DFT results

Cs₂AsP₂ (space group C2/m, #12) by vdW-DF3-opt1 (remark: doubtful: the cell and its end members may not have kept one structure) → energy of mixing from Cs2As3 and Cs2P3 in the Fmmm structure 19.58 meV/atom